Relaxed structures from a DFT study of a C vacancy near the interface of SiO2 on 4H-SiC(1-100)

They can include metastable forms and reference structures, such as a clean host or a free molecule. Learned potentials proposed many of the starting structures, and made any amorphous part.

A periodic cell (C159H8O138Si224), relaxed in HSE06:
529
Lattice="12.3112 10.0772 0 -12.3112 10.0772 0 -0.1149 0.7693 25.09" pbc="T T T"
C -1.552 17.041 0.117
Si -4.683 5.167 0.203
Si 4.504 5.258 0.217
C -4.539 7.074 0.208
C -7.695 7.189 0.156
C 4.612 7.166 0.222
H -9.275 10.018 0.175
H 3.037 10.007 0.201
Si 4.535 15.351 0.186
C 1.51 17.242 0.23
Si 1.469 5.28 0.338
C 1.489 7.17 0.27
Si -1.553 15.183 0.271
Si -4.748 15.254 0.281
Si 1.489 15.353 0.309
Si -1.567 5.141 0.377
C -1.565 7.034 0.395
O 7.484 6.865 0.693
Si 9.161 7.784 0.815
Si 3.012 2.77 1.135
C -3.163 4.536 1.147
Si -9.252 7.752 1.13
Si -6.142 7.769 1.06
Si 3.03 12.849 1.132
C -6.273 14.635 1.096
C 6.077 14.649 1.065
C -3.173 14.653 1.103
Si -0.083 17.791 1.068
Si -0.026 2.636 1.165
Si -3.135 2.686 1.224
C -0.018 4.526 1.195
C 3.016 4.663 1.214
Si 3.04 7.749 1.177
Si 6.069 7.72 1.235
Si -3.096 7.756 1.217
Si -0.033 7.754 1.214
C -9.275 9.62 1.198
C -0.078 9.633 1.217
C 3.04 9.615 1.227
C 6.18 9.597 1.181
C -6.144 9.655 1.173
C -3.12 9.653 1.197
C 9.166 9.658 1.155
Si -0.016 12.726 1.16
Si -6.23 12.751 1.164
Si -3.139 12.791 1.223
Si 6.088 12.762 1.164
C -0.015 14.61 1.162
C 3.04 14.743 1.189
C -0.103 19.684 1.172
C 1.514 2.067 2.035
Si -10.835 10.246 2.032
Si -7.729 10.27 2.029
C -7.776 12.167 2.017
C 1.526 12.16 2.038
C 4.548 12.162 2.026
C -1.579 2.065 2.067
Si 10.7 10.241 2.077
Si -4.647 10.268 2.102
Si -1.593 10.269 2.108
Si 1.495 10.268 2.063
Si 4.589 10.261 2.05
Si 7.671 10.252 2.1
C -4.681 12.167 2.075
C -1.579 12.169 2.068
C 7.627 12.15 2.073
C -3.132 17.222 2.801
Si -6.206 5.213 2.883
Si -3.139 5.206 2.927
Si 6.08 5.208 2.927
C -6.167 7.114 2.858
Si -3.139 15.336 2.886
Si -0.045 15.282 2.925
Si 3.038 15.323 2.949
C -0.055 17.177 2.871
C 3.047 17.209 2.915
Si -0.039 5.192 2.965
Si 3.026 5.24 2.977
C -3.11 7.104 2.962
C -0.035 7.095 2.967
C 3.033 7.128 2.958
C 6.076 7.107 2.972
Si -1.581 2.692 3.83
Si 1.498 2.692 3.819
C -4.675 4.588 3.808
C -1.594 4.582 3.824
C 4.561 4.585 3.834
Si -7.717 7.747 3.783
Si -4.655 7.733 3.818
Si -1.574 7.731 3.85
Si 7.676 7.732 3.787
C -10.828 9.624 3.811
C -7.725 9.635 3.807
C 1.489 9.633 3.84
C 4.579 9.636 3.832
C 10.72 9.617 3.836
Si -7.757 12.774 3.81
Si -4.664 12.79 3.832
Si -1.582 12.792 3.829
Si 1.502 12.787 3.817
Si 4.561 12.781 3.811
Si 7.644 12.776 3.832
C -4.669 14.68 3.797
C -1.601 14.678 3.797
C 1.496 14.675 3.832
C 4.577 14.672 3.808
Si -1.607 17.805 3.756
Si 1.483 17.815 3.786
C 1.496 4.584 3.858
Si 1.495 7.743 3.851
Si 4.56 7.749 3.858
C -4.649 9.623 3.854
C -1.583 9.622 3.862
C 7.658 9.62 3.852
Si -0.049 0.174 4.708
C -0.044 2.072 4.708
Si -9.281 10.25 4.692
Si -6.196 10.262 4.709
Si -3.116 10.261 4.739
Si -0.043 10.265 4.731
Si 3.033 10.264 4.716
Si 6.118 10.259 4.717
Si 9.196 10.253 4.728
C -9.283 12.145 4.703
C -6.206 12.157 4.69
C -3.118 12.159 4.716
C -0.043 12.162 4.706
C 3.029 12.159 4.706
C 6.104 12.153 4.696
C 9.191 12.151 4.716
Si -4.662 5.222 5.588
Si -1.585 5.22 5.601
Si 1.492 5.22 5.63
Si 4.571 5.221 5.606
C -7.723 7.12 5.569
C -4.653 7.115 5.593
C -1.576 7.112 5.619
C 1.498 7.115 5.629
C 4.572 7.117 5.621
C 7.667 7.118 5.578
Si -4.656 15.306 5.582
Si -1.588 15.307 5.576
Si 1.49 15.303 5.604
Si 4.578 15.301 5.582
C -1.586 17.195 5.562
C 1.492 17.195 5.58
Si -0.049 2.7 6.48
C -3.118 4.592 6.483
C -0.057 4.591 6.503
C 3.037 4.589 6.508
Si -6.189 7.743 6.471
Si -3.115 7.742 6.495
Si -0.045 7.74 6.514
Si 3.04 7.74 6.513
Si 6.131 7.742 6.476
C -9.278 9.625 6.471
C -6.19 9.63 6.478
C -3.107 9.631 6.506
C -0.042 9.63 6.504
C 3.033 9.629 6.492
C 6.123 9.629 6.486
C 9.205 9.63 6.499
Si -9.284 12.775 6.473
Si -6.196 12.78 6.457
Si -3.11 12.784 6.489
Si -0.049 12.786 6.479
Si 3.029 12.783 6.473
Si 6.115 12.778 6.46
Si 9.199 12.779 6.489
C -6.197 14.669 6.465
C -3.114 14.672 6.475
C -0.058 14.675 6.485
C 3.038 14.673 6.489
C 6.109 14.666 6.464
Si -3.109 17.818 6.475
Si -0.053 17.816 6.471
Si 3.041 17.814 6.466
C -0.045 19.703 6.484
Si -7.735 10.256 7.346
C -7.733 12.152 7.321
C -4.656 12.156 7.348
C 4.577 12.153 7.324
C 7.655 12.154 7.35
C -1.572 2.085 7.393
C 1.482 2.074 7.354
Si -10.82 10.257 7.364
Si -4.649 10.263 7.369
Si -1.57 10.266 7.4
Si 1.493 10.263 7.382
Si 4.58 10.258 7.358
Si 7.666 10.26 7.369
Si 10.742 10.263 7.389
C -1.571 12.165 7.394
C 1.482 12.157 7.355
C -6.176 7.115 8.24
C 6.142 7.115 8.247
Si -6.193 15.301 8.233
Si 6.113 15.301 8.229
Si -3.111 5.227 8.261
Si -0.061 5.223 8.284
Si 3.043 5.22 8.291
C -3.11 7.12 8.271
C -0.048 7.117 8.297
C 3.05 7.115 8.291
Si -3.108 15.306 8.254
Si -0.061 15.303 8.268
Si 3.042 15.299 8.274
C -3.106 17.198 8.258
C -0.052 17.195 8.266
C 3.049 17.193 8.256
Si 1.476 2.695 9.122
C -4.665 4.594 9.091
Si -7.7 7.731 9.133
Si 4.619 7.731 9.149
C -10.82 9.627 9.144
C -7.724 9.615 9.111
C -4.638 9.633 9.141
C 4.59 9.614 9.124
C 7.676 9.632 9.141
Si -7.726 12.781 9.073
Si -4.654 12.785 9.115
Si 1.476 12.775 9.123
Si 4.584 12.781 9.075
Si 7.656 12.784 9.115
C -4.659 14.672 9.091
C 1.477 14.665 9.139
Si 1.5 17.818 9.136
Si -1.567 2.711 9.181
C -1.593 4.604 9.21
C 1.477 4.585 9.152
C 4.603 4.594 9.166
Si -4.646 7.748 9.151
Si -1.591 7.748 9.189
Si 1.502 7.742 9.164
Si 7.673 7.747 9.15
C -1.561 9.637 9.179
C 1.491 9.629 9.161
C 10.751 9.636 9.169
Si -1.566 12.79 9.181
C -1.59 14.682 9.204
C 4.598 14.671 9.159
Si -1.588 17.824 9.174
C -9.268 12.123 9.902
C -6.208 12.148 9.947
C 3.042 12.122 9.904
C 6.102 12.146 9.948
Si -9.26 10.226 9.994
Si 3.053 10.226 10.009
Si -6.191 10.264 9.983
Si -3.101 10.274 10.044
Si 6.125 10.263 9.989
Si 9.213 10.273 10.04
C -3.122 12.156 10.013
C 9.189 12.156 10.013
C -0.022 2.096 10.104
Si -0.029 10.271 10.091
C -0.022 12.175 10.107
Si -0.029 20.346 10.078
Si -4.668 5.235 10.835
Si -4.665 15.312 10.837
Si 1.474 5.234 10.917
C -7.651 7.114 10.92
C -4.638 7.134 10.936
C 1.511 7.125 10.938
C 4.668 7.115 10.938
C 7.68 7.134 10.939
Si 1.473 15.312 10.906
C 1.509 17.202 10.915
Si 4.646 5.221 10.977
Si -1.6 5.257 11.015
C -1.609 7.151 10.997
Si -1.598 15.334 11.009
Si 4.641 15.298 10.969
C -1.605 17.228 10.985
Si -9.281 12.777 11.598
Si 3.028 12.775 11.599
C 3.029 4.588 11.734
C -6.178 9.681 11.748
Si -6.246 12.756 11.698
Si 6.064 12.757 11.697
C 3.026 14.664 11.727
C -3.195 4.564 11.771
Si 3.107 7.696 11.775
Si -6.142 7.808 11.83
Si -0.037 7.762 11.812
Si 6.181 7.808 11.844
C -9.241 9.569 11.775
C 3.072 9.568 11.792
C -3.094 9.698 11.836
C 6.139 9.681 11.757
C 9.221 9.698 11.831
Si -3.105 12.763 11.782
Si 9.206 12.763 11.781
C -6.105 14.628 11.848
C -3.193 14.642 11.772
C 6.202 14.629 11.843
Si -0.034 17.838 11.798
Si 3.102 17.774 11.755
Si -0.017 2.751 11.92
C -0.053 4.648 11.927
Si -3.147 7.822 11.877
C -0.02 9.627 11.892
Si -0.017 12.828 11.923
C -0.051 14.725 11.922
Si -3.138 17.899 11.875
C -0.018 19.702 11.877
C 1.615 2.053 12.647
Si -7.725 10.281 12.631
Si 4.591 10.284 12.641
C -7.799 12.17 12.57
C -4.711 12.204 12.62
C 4.512 12.172 12.57
C 7.6 12.205 12.62
C -1.58 2.086 12.707
Si -10.739 10.224 12.678
Si 1.573 10.219 12.7
Si -4.669 10.339 12.657
Si 7.649 10.341 12.659
C 1.614 12.127 12.655
C -1.582 12.165 12.709
Si -1.552 10.294 12.795
Si 10.763 10.291 12.784
O -3.616 4.948 13.122
O -3.613 15.025 13.124
O 3.276 6.924 13.228
O 3.268 17.004 13.208
O -0.081 7.102 13.311
O -0.078 17.177 13.298
Si 2.985 5.333 13.438
Si 2.983 15.414 13.429
O -5.931 7.524 13.463
O 6.405 7.529 13.48
O -3.352 7.58 13.511
Si -5.151 14.526 13.507
Si 7.157 14.528 13.502
O -3.332 17.66 13.512
Si 0.077 5.508 13.613
Si 0.079 15.585 13.609
H -1.65 2.478 13.731
H -1.653 12.56 13.731
O 2.128 2.525 13.927
O 2.13 12.608 13.93
O -4.994 12.915 13.86
O 7.314 12.917 13.858
H -7.688 9.831 14.036
H 4.634 9.839 14.048
Si -8.543 12.857 14.105
Si 3.771 12.864 14.103
O 1.56 5.245 14.18
O -10.554 9.725 14.209
O -4.711 9.748 14.176
O 1.754 9.712 14.233
O 7.621 9.755 14.181
O 1.562 15.325 14.178
O 4.004 4.404 14.304
Si -4.661 8.124 14.34
O 4.005 14.489 14.296
Si 7.679 8.133 14.352
O -1.482 9.837 14.372
O 10.835 9.82 14.356
O -5.653 5.129 14.843
O -0.918 5.106 14.818
O -0.91 15.174 14.817
O -5.648 15.2 14.853
O -8.082 12.167 15.465
O 4.233 12.175 15.462
Si 1.787 9.003 15.685
O 2.839 17.833 15.737
Si 1.807 19.09 15.654
O 2.811 7.738 15.79
O -4.65 7.883 15.942
Si -1.107 9.428 15.9
O 0.284 18.613 15.947
Si -1.07 19.506 15.879
O 7.713 7.907 15.961
O 0.255 8.539 15.969
Si -0.943 4.716 16.386
Si -0.941 14.764 16.38
Si -6.168 15.247 16.377
Si 6.151 15.252 16.371
O -1.265 3.133 16.477
O -7.187 6.426 16.453
O 5.12 6.426 16.451
O -1.255 13.179 16.465
O -2.341 8.712 16.627
O -2.27 18.771 16.643
O -9.985 10.109 16.742
O 11.588 10.738 16.737
Si -8.276 7.541 16.822
Si 4.04 7.544 16.846
O 2.322 10.092 16.775
O -0.762 10.71 16.799
Si -8.081 12.921 16.897
Si 4.24 12.93 16.892
O 5.524 13.879 16.948
O -6.799 13.876 16.954
O 2.976 3.848 17.056
O 0.492 4.958 17.134
O -2.135 5.492 17.13
O -7.643 9.04 17.079
O 4.679 9.046 17.064
O 2.99 13.939 17.058
O 0.488 15.008 17.144
O -2.149 15.518 17.119
O -4.833 5.273 17.235
Si -3.794 8.401 17.262
Si 8.594 8.38 17.282
O -4.849 15.36 17.254
Si -0.586 2.054 17.466
Si -0.573 12.121 17.478
Si -8.678 10.158 17.711
Si 3.652 10.162 17.713
O 0.978 12.506 17.707
O 0.946 2.468 17.769
Si 1.577 3.959 17.832
Si 1.581 14.004 17.823
O -8.095 11.658 17.914
O 4.228 11.665 17.905
Si -3.482 5.561 18.022
O -4.493 9.692 18.018
Si -3.483 15.618 18.025
O 7.988 9.665 18.109
O 3.314 17.196 18.214
O 3.381 7.131 18.271
O -3.636 7.17 18.343
O -3.585 17.222 18.351
O -1.292 2.084 18.912
O -1.222 12.227 18.945
O -3.398 4.396 19.167
O -9.068 9.599 19.183
O 3.314 9.623 19.203
O -3.421 14.482 19.193
O 1.917 4.407 19.346
O 1.899 14.395 19.355
Si -8.867 8.026 19.55
Si 3.43 8.053 19.603
Si -4.246 10.272 19.557
O -2.678 9.851 19.667
Si 8.118 10.208 19.666
O -4.368 11.936 19.888
O 8.001 11.873 19.859
O -7.362 7.811 20.078
O 9.593 9.672 20.08
O 4.872 7.791 20.279
Si 8.638 13.358 20.348
O -0.359 18.312 20.268
O -0.562 8.215 20.35
Si -3.681 13.414 20.409
Si -0.953 2.199 20.495
O 2.139 7.69 20.476
O -5.234 9.372 20.532
Si -0.965 12.265 20.542
O 2.275 17.659 20.544
O 6.995 9.409 20.566
Si 1.281 4.402 20.831
Si -1.592 9.412 20.774
O 0.27 3.154 20.907
Si 1.295 14.416 20.852
Si -1.363 19.447 20.899
O 0.463 5.793 21.017
O 11.714 10.793 21.023
O 0.282 13.17 21
O 0.494 15.824 21.009
O -2.302 2.85 21.1
Si 0.667 7.399 21.062
Si -6.134 8.102 21.078
O -0.732 10.755 21.085
O -2.313 12.934 21.124
Si 0.766 17.42 21.056
Si 6.18 8.121 21.169
O -5.312 6.711 21.267
O 7.129 6.81 21.299
O 7.851 14.278 21.463
O -4.326 14.419 21.57
O 2.467 4.186 21.946
O 2.502 14.219 21.945
O -2.578 8.976 21.969
Si -4.468 5.665 22.188
Si -4.345 15.902 22.286
O -3.029 6.434 22.391
O -1.757 18.922 22.35
O -6.828 8.347 22.511
O 0.65 7.907 22.583
O 0.709 17.908 22.59
O 5.586 8.327 22.659
O -2.941 16.673 22.65
Si -2.901 7.902 23.096
O -9.356 9.018 23.135
O 2.966 8.912 23.167
Si 2.74 4.519 23.506
Si 2.769 14.57 23.502
Si -2.451 18.035 23.47
Si -7.819 8.936 23.618
O -4.984 5.479 23.726
Si 1.424 8.779 23.678
Si 4.497 8.908 23.682
O -11.578 10.268 23.684
O 0.79 10.291 23.722
O -7.319 10.495 23.745
Si 1.437 18.861 23.653
O 4.084 5.432 23.788
O 4.928 10.485 23.786
O 7.594 11.063 23.834
O 4.109 15.489 23.771
O -5.019 15.777 23.779
O 1.451 5.419 23.927
O -4.283 8.242 23.928
O -1.811 10.944 23.921
O -4.656 10.98 23.881
O 10.48 10.981 23.898
O 1.472 15.465 23.909
H -1.621 5.5 24.056
O -1.637 8.125 24.086
H -1.591 15.284 24.05
O 8.639 8.743 24.173
Si -0.342 1.038 24.564
O 2.857 3.269 24.574
Si -0.319 11.102 24.588
Si -6.129 11.198 24.573
Si 6.148 11.186 24.576
Si -3.235 11.284 24.624
Si 9.033 11.287 24.582
O 2.875 13.326 24.578
O -0.081 2.65 24.773
O -0.082 12.717 24.78
O -6.35 12.806 24.766
O 5.905 12.783 24.792
O -3.239 12.906 24.821
O 9.064 12.916 24.81
